Task: estimate the PBEsol result for an individual Ru ad-atom on Ru(0001) whose topmost layer has one in four atoms replaced by Pt (remark: not checked against measurements; the added element's arrangement is assumed).
Answer: adatom migration barrier for hopping in the most favourable direction 1.144 eV

Task: estimate the RPBE result for a single Ru adatom on a single pseudomorphic layer of Co on Cu(100) (remark: not checked against measurements; the adatom is metastable, as it's lower once it enters or rearranges the surface; the added element's arrangement is assumed).
Answer: adatom migration barrier for hopping in the most favourable direction 0.715 eV and exchange diffusion barrier with a surface atom 0.448 eV

Task: estimate the PBEsol result for a single Mo adatom on Ta(110) with Pb in a quarter of its top layer (remark: not checked against measurements; the adatom is metastable, as it's lower once it enters or rearranges the surface; the added element's arrangement is assumed).
Answer: adatom migration barrier for hopping in the most favourable direction 1.401 eV and exchange diffusion barrier with a surface atom 0.707 eV

Q: What does PBEsol give for an W adatom on W(211) (remark: the same calculation in r2SCAN+rVV10 missed its lab check on barriers)?
A: The adatom migration barrier for hopping in the most favourable direction is 0.831 eV, the hopping barrier in the direction with the second-lowest diffusion barrier is 3.234 eV and the exchange diffusion barrier with a surface atom is 1.838 eV.

Q: What does PBEsol give for one Co adatom on surface-alloyed Mo(110) (top-layer atomic ratio Co:Mo = 1:3) (remark: not checked against measurements; the added element's arrangement is assumed)?
A: The adatom migration barrier for hopping in the most favourable direction is 0.796 eV and the exchange diffusion barrier with a surface atom is 0.495 eV.

Q: What does RPBE give for a single Cu adatom on Co(0001) with Zn in a quarter of its top layer (remark: not checked against measurements; the added element's arrangement is assumed)?
A: The adatom migration barrier for hopping in the most favourable direction is 0.353 eV.